Calculations on the (11$\bar{2}$0) surface plane of platinum monoboride in P$\bar{3}$m1 (d$_{slab}$ = 6.1 Å) with PBEsol yield a vacuum work function of 5.07 eV.
With PBEsol, we obtain for the (100) surface plane of CoGa$_{3}$ in P4$_{2}$/mnm (d$_{slab}$ = 9.3 Å) a vacuum work function of 4.41 eV.
Calculations on a film, in (110) orientation, of MnNi$_{2}$Al$_{3}$ (about 8 Å thick, with zinc in place of the outermost aluminum) with r2SCAN (remark: doubtful) yield a vacuum work function of 4.65 eV.
With TASK, we obtain for the (101) surface plane of Co$_{2}$Fe in I4/mcm (d$_{slab}$ = 6.8 Å) a vacuum work function of 3.73 eV.
With rVV10, we obtain for a nanosheet of WSnS$_{4}$ in Pmmn (1L) a vacuum work function of 6.04 eV.
With r2SCAN, we obtain for the (100) surface of Au2Ag in Cmcm (6.1 Å film) a vacuum work function of 4.77 eV.
With HSEsol, we obtain for the (10$\bar{1}$0) surface plane of NbCrSi in P$\bar{6}$2m (d$_{slab}$ = 5.7 Å) a vacuum work function of 4.25 eV.
With HSE06, we obtain for the (010) surface plane of VNi$_{2}$Ge in P2$_{1}$/m (d$_{slab}$ = 5.7 Å) a vacuum work function of 4.64 eV.
With PBEsol, we obtain for the (10-10) surface of Fe3Al2Ge in P63/mmc (4.2 Å film) a vacuum work function of 4.54 eV.
With PBEsol, we obtain for the (100) surface plane of YNi$_{4}$Sb$_{2}$ in P4$_{2}$/mnm (d$_{slab}$ = 11.1 Å) (remark: doubtful: the cells may differ in a second way, such as a distortion that only some of them made, so their differences needn't come from the stated change) a vacuum work function of 4.04 eV.
With r2SCAN, we obtain for the (10-10) surface of ScIn2N3 in P-3m1 (8.5 Å film) a vacuum work function of 5.13 eV.
With LDA, we obtain for the (110) surface plane of WCoPt in Imm2 (d$_{slab}$ = 10.9 Å) a vacuum work function of 5.44 eV.